Simulation summary

C guest atom in an interstitial hole of the asymmetric 70° (10 -6 -4 1)/(8 -6 -2 -9) grain boundary of A3 (hcp) Ru, site 3 of 94, sorted from most to least stable with an ML potential, 0.99 solute atoms nm⁻²; DFT-r2SCAN; d_min(C-Ru) 1.96 angstrom; Bader partial charge on the C solute -0.79 e; Voronoi cell volume of the C solute 10.2 Å^3